First-principles data

1. tetragonal LaFe2C2 in I4/mmm, under biaxial strain of +1.5% in the (001) plane: MS1 density of states N(E) averaged over approximately EF ± 0.2 eV 0.580 states/eV per atom, E_strain 2.879 meV/atom, average in-plane stress (tensile positive) 3.095 GPa
2. monoclinic K2PdO3 in C2/m: DFT-PBEsol minimum optical phonon frequency ω_min at the Γ point (imaginary modes negative) 48.89 cm⁻¹